Si₅Sn [I4̄m2, no. 119] was studied in PBEsol on HSE06 bands+SOC, where its hole mobility in the ab plane at 300 K equals 4329 cm²/Vs.